the reaction N2H4* → NH2NH* + H* on Ir(211) precovered with 1.6 (Cp) per nm², 1.82 nm² cell; rev-vdW-DF2 (remark: this method missed its lab check on clean surfaces' barriers); activation energy (Ea) relative to the adsorbed reactant state: 0.59 eV; activation energy of the reverse reaction from the separately adsorbed products: 1.29 eV